With PET-MAD-S 1.6+D3(BJ) (machine-learned potential), we obtain for an ultrathin sheet of BiSbSe₂Te an enthalpy of formation of -0.22 eV per atom.

With DFT (LDA), we obtain for MnCdPI (P3m1, trigonal) a net spin moment of 0.93 Bohr magnetons per atom.

Calculations on an ultrathin sheet of WSeTe (two monolayers stacked with a 180° twist, tellurium above selenium) with SCAN (remark: doubtful) yield a conduction band minimum below the vacuum level of 4.65 eV.

Calculations on an ultrathin sheet of TiSe₂ with PBE+D3(BJ) yield a lattice parameter a of 3.447 Å, an average distance from each atom to its closest neighbor of 2.569 Å and a thickness between the outermost atoms of 3.250 Å.

With DFT-PBE, we obtain for TaNbW₂Ge₂Si₆ (Pm, monoclinic) (m/n superlattice, m = 1, n = 1) a density of electronic states g(E) within roughly 0.4 eV on either side of the Fermi level of 0.254 states/eV per atom.

With DFT-PBEsol, we obtain for RhNiCu (Imm2, orthorhombic) a density of electronic states g(E) within roughly 0.4 eV on either side of the Fermi level of 1.306 states/eV per atom, a spin polarization near E_F of -30.40 % and a maximum spin magnetic moment on a single atom of 0.650 μB.

Calculations on SnSi₂CGe₂ (Imm2, orthorhombic) with DFT-PBE yield an enthalpy of formation of 0.38 eV per atom.

Calculations on Pb₃CdTe₂Se₂ (P2₁/m, monoclinic) (m/n superlattice, m = 2, n = 2) with DFT (r2SCAN) yield a computed band gap of 0.78 eV.

Calculations on Cd₂MnNiO₄ (P3m1, trigonal) (m/n superlattice, m = 2, n = 2) with hybrid DFT (HSE06) (remark: not the ground state) yield a net spin moment of 0.87 Bohr magnetons per atom.

Calculations on Ga2CO (R3m) with DFT-PBEsol yield an enthalpy of formation of -0.47 eV per atom.

Calculations on Cd₄TeSSe₂ (P3m1, trigonal) (m/n superlattice, m = 1, n = 1) with Stillinger-Weber (force field) yield an average volume per atom of 28.4 Å3/atom.

Calculations on an ultrathin sheet of Bi₂Te₂S (two monolayers stacked with a 180° twist, tellurium above sulfur) with PBE+D3(BJ) (remark: doubtful) yield a valence band maximum below the vacuum level of 5.08 eV.

With BLYP, we obtain for Zn₂AlInP₂S₂ (R3m, rhombohedral) (m/n superlattice, m = 1, n = 1) an enthalpy of formation of -0.72 eV per atom.

Calculations on TiWCo₄Al₂ (P4/mmm, tetragonal) (m/n superlattice, m = 2, n = 2) with PET-OMat-S (machine-learned potential) yield an enthalpy of formation of -0.33 eV per atom.

With rSCAN, we obtain for an ultrathin sheet of WSSe (two monolayers in the same orientation, sulfur above tungsten) (remark: doubtful) a valence band maximum below the vacuum level of 4.56 eV.

Calculations on 2H-WSe2 (P63/mmc) with GFN1-xTB (tight binding) yield an electron effective mass of 0.56 m_0.